Calculations on the reaction Mo(CH2CHCH2)Cp(CO)2* + H* → Mo(CH2CHCH2)(CO)2* + CpH* on Mo(321) with harmonic transition-state theory on r2SCAN+rVV10//rev-vdW-DF2 (remark: the same calculation in rev-vdW-DF2 missed its lab check on barriers; the barrier may be far too high, as the path may not begin at the reactant's lowest pose; only an estimate, as no saddle converged) yield a log10 of the forward rate constant in s⁻¹ (200 °C, per site at unit coverages) of -20.7, a log10 of the forward rate constant in s⁻¹ (300 °C, per site at unit coverages) of -14.5, a log10 of the forward rate constant in s⁻¹ (400 °C, per site at unit coverages) of -10.2 and a log10 of the backward rate constant in s⁻¹ (300 °C, per site at unit coverages) of -18.6. With harmonic transition-state theory on optB88-vdW//rev-vdW-DF2, we obtain for the bond scission of adsorbed PH2 that gives PH* and H* on ruthenium (0001) (remark: the same calculation in rev-vdW-DF2 missed its lab check on barriers; the saddle is mainly another motion than the bond's breaking) a log10 of the forward rate constant in s⁻¹ (200 °C) of 10.1, a log10 of the forward rate constant in s⁻¹ (300 °C) of 10.5, a log10 of the forward rate constant in s⁻¹ (400 °C) of 10.8 and a log10 of the backward rate constant in s⁻¹ (300 °C, per site at unit coverages) of 5.2. With harmonic transition-state theory on r2SCAN+rVV10//rev-vdW-DF2, we obtain for the reaction AlH2(Me-amd)* → AlH(Me-amd)* + H* on Rh(111) (Me-amd: N,N'-dimethylacetamidinate) (remark: the same calculation in rev-vdW-DF2 missed its lab check on barriers; a bond is so stretched that an adsorbate may be little more than its pieces; the path may not begin at the reactant's pose; no saddle was found on the path; the slab's lower magnetic state isn't used) a log10 of the forward rate constant in s⁻¹ (200 °C) of 13.0, a log10 of the forward rate constant in s⁻¹ (300 °C) of 13.1 and a log10 of the forward rate constant in s⁻¹ (400 °C) of 13.1. With harmonic transition-state theory on optB88-vdW//rev-vdW-DF2, we obtain for the reaction SiHCl2* → SiCl2* + H* on Ir(111) (remark: the same calculation in rev-vdW-DF2 missed its lab check on barriers; the saddle is mainly another motion than the bond's breaking) a log10 of the forward rate constant in s⁻¹ (200 °C) of 11.0, a log10 of the forward rate constant in s⁻¹ (300 °C) of 11.2, a log10 of the forward rate constant in s⁻¹ (400 °C) of 11.4 and a log10 of the backward rate constant in s⁻¹ (300 °C, per site at unit coverages) of 3.9. Calculations on CHCHCHCHCHC* dissociation to CHCHCH* + CHCHC* on Si-terminated MoSi2(112) (tetragonal phase) with harmonic transition-state theory on r2SCAN+rVV10//rev-vdW-DF2 (remark: the same calculation in rev-vdW-DF2 missed its lab check on barriers) yield a log10 of the forward rate constant in s⁻¹ (200 °C) of -2.9, a log10 of the forward rate constant in s⁻¹ (300 °C) of -0.2, a log10 of the forward rate constant in s⁻¹ (400 °C) of 1.8 and a log10 of the backward rate constant in s⁻¹ (300 °C, per site at unit coverages) of -1.7. Calculations on the reaction AlH3(N(CH3)3)* → AlH2(N(CH3)3)* + H* on Al/Ni-terminated NiAl(110) precovered with 22.4 Ni per nm² (surface cell area 0.94 nm²) with harmonic transition-state theory on RPBE//rev-vdW-DF2 (remark: a bond is so stretched that an adsorbate may be little more than its pieces; an adsorbed state may be short-lived; it may split as it lands; may be too fast, as any rise to the separated fragments isn't counted) yield a log10 of the forward rate constant in s⁻¹ (200 °C) of 13.0, a log10 of the forward rate constant in s⁻¹ (300 °C) of 13.1 and a log10 of the forward rate constant in s⁻¹ (400 °C) of 13.1. With harmonic transition-state theory on r2SCAN+rVV10//rev-vdW-DF2, we obtain for the reaction AlHI* → AlH* + I* on Cu(111) (remark: the same calculation in rev-vdW-DF2 missed its lab check on barriers; an adsorbate has partly split) a log10 of the forward rate constant in s⁻¹ (200 °C) of 11.9, a log10 of the forward rate constant in s⁻¹ (300 °C) of 12.0 and a log10 of the forward rate constant in s⁻¹ (400 °C) of 12.0.